First-principles data

| compound | system | theory | remark | result |
|---|---|---|---|---|
| W(110) with one W atom 2.2 Å below the surface replaced by Br | - | rev-vdW-DF2 | - | Br z-coordinate relative to the top atoms of the clean slab (positive towards vacuum) -1.85 Å; shift of Br from its lattice site 0.31 Å; nearest-neighbor Br–W distance 2.53 Å; Bader effective charge of Br -0.56 e; maximum host-atom displacement 0.12 Å |
| Br in place of one Ru atom in the top plane of the Ru(10-10) surface | Br relaxes off the site | rev-vdW-DF2 | metastable, as the impurity lies lower away from the site | Br z-coordinate relative to the top atoms of the clean slab (positive towards vacuum) 1.53 Å; shift of Br from its lattice site 2.03 Å; nearest-neighbor Br–Ru distance 2.48 Å; Bader effective charge of Br -0.33 e; maximum host-atom displacement 0.13 Å |
| substitutional Br on the Si site 3.1 Å below the Ni-terminated δ-Ni2Si(100) surface | crystal axes b, a, c in order of increasing length | rev-vdW-DF2 | - | Br z-coordinate relative to the top atoms of the clean slab (positive towards vacuum) -2.92 Å; shift of Br from its lattice site 0.17 Å; nearest-neighbor Br–Ni distance 2.36 Å; Bader effective charge of Br -0.32 e; maximum host-atom displacement 0.29 Å |
| substitutional Br on the Si site 2.3 Å below the Mo/Si-terminated (110) surface of tetragonal MoSi2 | - | rev-vdW-DF2 | - | Br z-coordinate relative to the top atoms of the clean slab (positive towards vacuum) -2.17 Å; shift of Br from its lattice site 0.09 Å; nearest-neighbor Br–Mo distance 2.47 Å; nearest-neighbor Br–Si distance 2.74 Å; Bader effective charge of Br -0.51 e; maximum host-atom displacement 0.37 Å |
| Br_Ir defect 3.5 Å beneath the Si-terminated (011) surface of IrSi | crystal axes b, a, c in order of increasing length | rev-vdW-DF2 | a whole plane shifted sideways, so it may depend on the slab's size; metastable, as a structure with a displaced host atom lies lower | Br z-coordinate relative to the top atoms of the clean slab (positive towards vacuum) -3.51 Å; shift of Br from its lattice site 0.67 Å; nearest-neighbor Br–Ir distance 2.46 Å; nearest-neighbor Br–Si distance 2.53 Å; Bader effective charge of Br -0.42 e; maximum host-atom displacement 0.74 Å |
| Br in place of one Si atom 5.3 Å below the Si-terminated ZrSi2(021) surface | axes c < a < b | rev-vdW-DF2 | - | Br z-coordinate relative to the top atoms of the clean slab (positive towards vacuum) -5.21 Å; shift of Br from its lattice site 0.09 Å; nearest-neighbor Br–Zr distance 2.82 Å; nearest-neighbor Br–Si distance 2.84 Å; Bader effective charge of Br -0.64 e; maximum host-atom displacement 0.32 Å |
| Pd(111) with one Pd atom 4.5 Å below the surface replaced by Br | - | rev-vdW-DF2 | - | Br z-coordinate relative to the top atoms of the clean slab (positive towards vacuum) -4.42 Å; shift of Br from its lattice site 0.09 Å; nearest-neighbor Br–Pd distance 2.76 Å; Bader effective charge of Br -0.06 e; maximum host-atom displacement 0.09 Å |
| Si-terminated CoSi2(111) slab with Br substituted at one Si site 4.5 Å below the surface | - | rev-vdW-DF2 | - | Br z-coordinate relative to the top atoms of the clean slab (positive towards vacuum) -4.53 Å; shift of Br from its lattice site 0.01 Å; nearest-neighbor Br–Co distance 2.36 Å; nearest-neighbor Br–Si distance 2.78 Å; Bader effective charge of Br -0.32 e; maximum host-atom displacement 0.27 Å |